DFT results

At the hybrid DFT (HSE06) level, the point defect V_Ru^× in RuPtO4 (I41md) (24-atom cell) shows a D(E) averaged from about 0.4 eV below to about 0.4 eV above E_F of 0.197 states/eV per atom.